* SnP (C2/m): r2SCAN+rVV10 mean distance from the Sn site to its 4 nearest neighbours 2.626 Å
* monoclinic tin telluride SnTe$_2$ (P2$_1$/c): r2SCAN+D3(BJ) mean distance from the Sn site to its 4 nearest neighbours 2.780 Å